Crystal  Symmetry  Case  Method  Frequency at 50% cumulative lattice thermal conductivity [cm^-1]  Frequency at 90% cumulative lattice thermal conductivity [cm^-1]
RbLiHfS3  Cmcm  at 600 K  DFT-r2SCAN  44  175